Calculated properties

OSG (SiCOH) with one methyl group per Si atom (modeled as Si$_{22}$C$_{22}$O$_{33}$H$_{66}$), one H2O molecule, at one cell's bottleneck, centred 1.65 Å from the nearest atom of the undisturbed glass, closest contact H to H 2.07 Å by rev-vdW-DF2 on r2SCAN+rVV10 geometries (remark: not checked against measurements; the glass is a bond-switching model; a lower path may be missing) -> percolation barrier for permeation through the glass, measured from the free gas -0.03 eV, diffusion barrier (highest point on the lowest-barrier path through the glass, relative to the lowest-energy site) 0.50 eV